Calculated properties

Formula	System	Theory	Remark	Grafting density σ with minimum energy per molecule (σ = 2.83, 3.54 or 4.04) [molecules/nm²]
clean W(110)	ordered monolayer of the phosphonic acid C6H2F5O3P (R-PO(OH)2 → RPO3H* + ½ H2, R = pentafluorophenyl)	r²SCAN+rVV10 on rev-vdW-DF2 geometries	this kind of calculation missed its lab check	4.04